Calculated properties

| crystal | symmetry | system | functional | remark | lattice thermal conductivity within one 100 nm grain (a) [W/(m K)] | lattice thermal conductivity within one 100 nm grain (b) [W/(m K)] | lattice thermal conductivity within one 100 nm grain (c) [W/(m K)] |
|---|---|---|---|---|---|---|---|
| MoZnN₂ | P6₃mc | 300 K | DFT-r2SCAN | - | 18 | 18 | 8.1 |
| CsGdS2 | P63/mmc | at 600 K | r²SCAN+rVV10 | - | 1.7 | 1.7 | 0.90 |
| beta1-ThK₂F₆ | - | 300 K | DFT-r2SCAN | - | 1.0 | 1.0 | 2.4 |
| Ba₆Te₂Se₃S | C2/m | 600 K | r²SCAN+rVV10 | - | 1.1 | 1.3 | 1.2 |
| TaMnO₄ | P-1 | 300 K | r²SCAN+U | - | 5.2 | 6.7 | 4.2 |
| Zr₆FeCl₁₄ | Cmce | 600 K | r²SCAN+rVV10 | - | 0.69 | 0.57 | 0.75 |
| Al₂O₃ (alumina) | C2/m | 300 K | DFT-r2SCAN | - | 14 | 18 | 8.8 |
| MoSnGaO₆ | P4₂nm | 600 K | r²SCAN+U | - | 5.0 | 5.0 | 5.6 |
| SnAu₂BaSe₃S | P1 | 300 K | r²SCAN+rVV10 | - | 0.58 | 0.63 | 0.64 |
| ordered CdSe₀.₂₅S₀.₇₅ | R3m | 300 K | r²SCAN+rVV10 | - | 3.8 | 3.8 | 2.5 |
| ordered CaSe₀.₈S₀.₂ | Immm | 300 K | r²SCAN+rVV10 | - | 6.8 | 7.4 | 4.4 |
| FeCu₄La₄BaO₁₃ | P4/m | 300 K | r²SCAN+U | metallic, and in good metals electrons carry most of the heat; the lattice part leaves out scattering by electrons, so may be too high | 1.6 | 1.6 | 3.4 |
| MoWTe₂Se₂ | P-6m2 | 300 K | r²SCAN+rVV10 | - | 16 | 16 | 0.56 |
| Pd₂Ni₂TiHf₂As₄ | Pm | 600 K | DFT-r2SCAN | metallic, and in good metals electrons carry most of the heat; the lattice part leaves out scattering by electrons, so may be too high | 1.3 | 1.9 | 1.6 |
| IrPdSrO₆ | P-31c | 300 K | DFT-r2SCAN | - | 5.6 | 5.6 | 2.3 |
| lutetium nickelate perovskite | P2₁/c | 300 K | r²SCAN+U | - | 3.9 | 4.5 | 4.0 |